tetragonal B2CuRh5Y2 in P4/mbm by r²SCAN -> ε$_{2}$^inter(0.5 eV) 43, ε$_{2}$^inter(0.75 eV) 34, ε$_{2}$^inter(1 eV) 20, ε$_{2}$^inter(1.25 eV) 20, ε$_{2}$^inter(1.5 eV) 34, ε$_{2}$^inter(2 eV) 21